Computed values

Q: What does PET-OMAD-S (machine-learned potential) give for MgHg2Se3 in Cmc2_1?
A: The mean atomic volume is 27.8 Å³ per atom.